Calculated properties

inward F diffusion at Mo(100), 1.3 F atoms/nm², from the lowest-energy site within 2.15 Å below the surface to the lowest-energy site at a depth of 2.15–4.3 Å by rev-vdW-DF2 (remark: not checked against measurements) → overall barrier (without zero-point energy) 0.78 eV, zero-point correction to the barrier 0.02 eV, rate prefactor (300 °C) 1.4e+12 s⁻¹
inward migration of O at the N-terminated (10-11) surface of ε-TaN, weakest-bound atom of a 9.5 atoms/nm² O adlayer (8 per supercell), from its preferred adsorption site to its preferred subsurface site in the top 2.15 Å, others still adsorbed by rev-vdW-DF2 (remark: not checked against measurements; the layer reconstructs the surface, and other reconstructions may be lower; metastable, as a structure with a displaced host atom lies lower; the highest saddle may be that of a move along the surface; the saddle leads to a state with a displaced host atom) → overall barrier (without zero-point energy) 2.18 eV, zero-point correction to the barrier -0.02 eV, rate prefactor (300 °C) 1e+13 s⁻¹
OH-functionalized amorphous SiO2 at 4.1 OH/nm², etch step (*O)SiF3 + HF(g) + MeOH(g) → *OH + CH3OH(g) + SiF4(g) (HF breaking the last Si-O back bond, with MeOH as the proton's relay; once the site has reacted with 2 HF), surface Si with pre-reaction bonds to F of 1.56, 1.57 and 1.57 Å and to O of 1.60 Å, of which the 1.60 Å one breaks, lateral cell area 1.45 nm² by r2SCAN+rVV10 (remark: this method missed its lab check on barriers; a better way to the gas may need less; a higher saddle may lie on the way; a lower path may exist; one patch of a glass that a learned potential made; one site of one small amorphous model; the saddle covers only a later part of the step; the surface is metastable, as it has a lower form) → overall barrier (largest rise from any state to a later one, desorption included) 1.57 eV
AlF3/α-AlF3(01-12) with one AlF3 unit added, ligand transfer F* + Al(CH3)3 → CH3* + AlF(CH3)2, which hands CH3 to the added Al atom (originally bonded to 5 F; already with 2 CH3 in place of as many F), surface area of 1.92 nm² per cell by rev-vdW-DF2//r2SCAN+rVV10 (remark: r2SCAN+rVV10 missed its lab check on barriers; a lower path may exist; other bonds change too; the product has a lower form; the saddle may be that of another motion) → overall barrier (largest rise from any state to a later one, desorption included) 2.99 eV